HSE06 gives SnSe5 (C2/m) an atomic volume of 27.6 A^3/atom. r2SCAN+rVV10 predicts that Sr2As (I4/mmm) has an atomic volume of 32.3 A^3/atom.